{"compound": "GdZn2(010)", "space_group": "Imma", "method": "r²SCAN", "surface energy [J/m2]": 1.18}
{"compound": "LaMn2PN(010)", "space_group": "Cmcm", "method": "r²SCAN", "surface energy [J/m2]": 1.37}